{"compound": "gaseous MoO(Si(CH3)3(O))Cl3", "method": "ωB97X-D3(BJ)", "net dipole moment [D]": 4.74}
{"compound": "clean Ni(111) single-crystal surface", "system": "ordered monolayer of C6H6O (R-OH → RO* + ½ H2, R = phenyl), surface density 3.85 molecules per nm², 2 in each cell", "method": "rev-vdW-DF2", "remark": "this kind of calculation missed its lab check; such changes were mostly too negative; a ring has leant over, and binds through its carbons", "work-function modification Δϕ due to the coating [eV]": -1.44}
{"compound": "amorphous In-Ga-Zn-O (In:Ga:Zn = 2:1:2)", "system": "H atom (of a hydroxyl; nearest O at 0.980 and 2.50 Å; its O has Zn at 2.00 Å (which has 4 O), Zn at 2.05 Å (4 O), Zn at 2.06 Å (4 O)) at interstitial H (charge -1; as a hydroxyl; nearest metals Zn at 2.3 Å, Zn at 2.4 Å, In at 2.4 Å, Zn at 2.5 Å and Ga at 3.3 Å)", "method": "r2SCAN meta-GGA", "remark": "such values missed their lab check, which had only other elements; a learned potential made the glass; it may ionize in a larger cell; metals trap two of the electrons, and in HSE06 such forms are almost never as stable as charge +1", "²H quadrupole coupling constant C_Q [MHz]": 0.264, "quadrupolar asymmetry parameter η_Q": 0.02}
{"compound": "amorphous In-Ga-Zn-O (In:Ga:Zn = 4:1:1)", "system": "Ga atom (with a share of the trapped electrons; neighbours O at 1.88, 1.89 and 1.90 Å; nearest metal In at 2.73 Å; 1.61 Å from the defect) at an O vacancy (charge 0; the missing O was bonded to 2 In and 1 Ga; nearest metals Ga at 1.6 Å, In at 1.8 Å, In at 2.5 Å, In at 3.3 Å and In at 3.5 Å)", "method": "HSE06 ΔSCF on r2SCAN geometries", "remark": "not checked against measurements; a learned potential made the glass", "Ga 2p core-level shift (CLS) from the mean Ga binding energy in the pristine film [eV]": -0.49}
{"compound": "Al3Sc (L12, Cu3Au structure type), Σ5 (310)[001] symmetric tilt GB, Ni on Al site", "system": "Al-site substitution at the loosest site, GB area per solute 1.06 nm²", "method": "r2SCAN meta-GGA", "remark": "not checked against measurements", "ΔE_seg from a substitutional site in bulk Al3Sc (negative = attractive) [eV]": -0.18}
{"compound": "a-Hf2Si2O5N2", "system": "reaction Hf-O + H2 → Hf-H + H-O of one molecule with one Hf-O bond, at one 1.96 Å bond picked for a low transition state, with the attacked Hf bonded to 4 O and 2 N, and the leaving O to 1 Si and 1 Hf at an angle of 131° to the bond", "method": "r2SCAN+rVV10", "remark": "a learned potential made the glass; other bonds change too; the attacked bond doesn't fully break", "zero-point contribution to the energy of reaction (referenced to the isolated molecule and pristine glass) [eV]": 0.20}
{"compound": "Al(C2H5)Cl2/RuAl(110) with mixed Al/Ru termination", "method": "rev-vdW-DF2", "nearest surface Ru distance from adsorbate Al [Å]": 2.66, "minimum Al(ads)-Al(surf) bond distance [Å]": 2.71, "nearest surface Ru distance from adsorbate Cl [Å]": 2.57, "adsorbate Al–C bond length [Å]": 1.99, "C-C bond length of the adsorbed species [Å]": 1.52, "d_max(Al-Cl) within the adsorbate [Å]": 2.24}
{"compound": "clean Ir(111) single-crystal surface", "system": "ordered monolayer of C6H6O (R-OH → RO* + ½ H2, R = phenyl), surface density 3.93 molecules per nm², 2 in each cell", "method": "BEEF-vdW on rev-vdW-DF2 geometries", "remark": "not checked against measurements", "work function of the unfunctionalized surface [eV]": 5.73}